| Compound | Symmetry | Theory | Result |
|---|---|---|---|
| Na₂SiO₃ | Cmc2₁ | r2SCAN | avg. Bader charge (Na) 0.88 e; avg. Bader charge (Si) 3.30 e; avg. Bader charge (O) -1.68 e |
| LiNb₁₃O₃₃ | C2/m | r2SCAN | avg. Bader charge (Li) 0.95 e; avg. Bader charge (Nb) 2.88 e; avg. Bader charge (O) -1.17 e |
| TiSnF₆ | C2/c | r2SCAN | avg. Bader charge (Ti) 2.54 e; avg. Bader charge (Sn) 1.71 e; avg. Bader charge (F) -0.71 e |
| NiV₂Se₆ | C2/m | r2SCAN+rVV10 | avg. Bader charge (Ni) 0.34 e; avg. Bader charge (V) 1.39 e; avg. Bader charge (Se) -0.52 e |
| AlPO4 | C2/c | r2SCAN | avg. Bader charge (Al) 2.61 e; avg. Bader charge (P) 3.95 e; avg. Bader charge (O) -1.64 e |
| As₂TeSe₂ | C2/m | r2SCAN+rVV10 | avg. Bader charge (As) 0.44 e; avg. Bader charge (Te) -0.03 e; avg. Bader charge (Se) -0.42 e |
| U₂H₂Br₃Cl | P3m1 | r2SCAN+rVV10 | avg. Bader charge (U) 1.93 e; avg. Bader charge (H) -0.60 e; avg. Bader charge (Br) -0.65 e; avg. Bader charge (Cl) -0.71 e |
| SrMgRh₂Ga₂ | P3̄m1 | r2SCAN | avg. Bader charge (Sr) 1.39 e; avg. Bader charge (Mg) 1.59 e; avg. Bader charge (Rh) -1.35 e; avg. Bader charge (Ga) -0.14 e |
| C₂₄H₂₀Mn₃N₁₀O₁₀ | P1̄ | r2SCAN+rVV10 | avg. Bader charge (Mn) 1.58 e; avg. Bader charge (C) 0.46 e; avg. Bader charge (O) -1.29 e; avg. Bader charge (N) -0.70 e; avg. Bader charge (H) 0.20 e |
| BaCuO2Br | Cmcm | r2SCAN | avg. Bader charge (Ba) 1.62 e; avg. Bader charge (Cu) 1.27 e; avg. Bader charge (O) -1.05 e; avg. Bader charge (Br) -0.79 e |
| Y₂Ag₃BiS₆ | C2/m | r2SCAN | avg. Bader charge (Ag) 0.50 e; avg. Bader charge (Y) 2.03 e; avg. Bader charge (Bi) 1.35 e; avg. Bader charge (S) -1.15 e |
| ScNb₅C₃ | C2/m | r2SCAN | avg. Bader charge (Sc) 1.55 e; avg. Bader charge (Nb) 0.93 e; avg. Bader charge (C) -2.06 e |
| LaPdScS₃ | P2₁/m | r2SCAN | avg. Bader charge (La) 1.84 e; avg. Bader charge (Pd) -0.12 e; avg. Bader charge (Sc) 1.81 e; avg. Bader charge (S) -1.18 e |
| In₅Ga₇ | P1 | r2SCAN | avg. Bader charge (In) 0.18 e; avg. Bader charge (Ga) -0.13 e |
| Ag₄Mn₃O₈ | R32 | r2SCAN+U | avg. Bader charge (Ag) 0.65 e; avg. Bader charge (Mn) 1.98 e; avg. Bader charge (O) -1.07 e |
| Mg₃NiGa₃Ge₂ | P6̄2m | r2SCAN | avg. Bader charge (Mg) 1.61 e; avg. Bader charge (Ni) -1.19 e; avg. Bader charge (Ga) -0.11 e; avg. Bader charge (Ge) -1.65 e |
| K₂AuCl₄ | P4/mmm | r2SCAN+rVV10 | avg. Bader charge (K) 0.86 e; avg. Bader charge (Au) 0.61 e; avg. Bader charge (Cl) -0.58 e |
| SrHgF₆ | R3̄m | r2SCAN | avg. Bader charge (Sr) 1.78 e; avg. Bader charge (Hg) 1.79 e; avg. Bader charge (F) -0.60 e |
| Cs₃Cd₂Cl₄F₃ | Imm2 | r2SCAN+rVV10 | avg. Bader charge (Cs) 0.87 e; avg. Bader charge (Cd) 1.38 e; avg. Bader charge (Cl) -0.74 e; avg. Bader charge (F) -0.80 e |
| CsAu | Cmcm | r2SCAN | avg. Bader charge (Cs) 0.74 e; avg. Bader charge (Au) -0.74 e |
| LaAgIn₂ | I4/mmm | r2SCAN | avg. Bader charge (La) 1.33 e; avg. Bader charge (Ag) -0.65 e; avg. Bader charge (In) -0.34 e |
| LaScSi | P4/nmm | r2SCAN | avg. Bader charge (La) 1.14 e; avg. Bader charge (Sc) 1.26 e; avg. Bader charge (Si) -2.39 e |
| Ba3P4O13 | P-1 | r2SCAN | avg. Bader charge (Ba) 1.71 e; avg. Bader charge (P) 3.86 e; avg. Bader charge (O) -1.58 e |
| TiFeRuGa | I4̄m2 | r2SCAN | avg. Bader charge (Ti) 1.36 e; avg. Bader charge (Fe) -0.26 e; avg. Bader charge (Ru) -1.18 e; avg. Bader charge (Ga) 0.07 e |